DFT results

TASK on r2SCAN geometries run on P-4m2 Si3Ge with 3.8×10²⁰ Te atoms/cm³ occupying 1.04% of the Si positions, ordered alloy, periodic neutral dopants, 2Si+2Ge neighbor site, undoped r2SCAN lattice parameters, site sym. mm2, w/o SOC (remark: the same calculation in HSE06 missed its lab check; another form is close in energy, and other methods may prefer it) finished: electron effective mass from the plasma frequency (undoped host, rigid bands, same n) = 0.433 m0, bare plasma frequency ωp of the pristine host under rigid-band n-type doping to the same carrier density = 1.55 eV
r²SCAN run on BAs (F-43m) with 6.25% of the As atoms replaced by S (2.3×10²¹ cm⁻³), neutral dopants in a periodic supercell, undoped r2SCAN lattice parameters, without SOC (remark: the same calculation in HSE06 missed its lab check) finished: electron effective mass from the plasma frequency (undoped host, rigid bands, same n) = 0.404 m0, bare plasma frequency ωp of the pristine host under rigid-band n-type doping to the same carrier density = 2.79 eV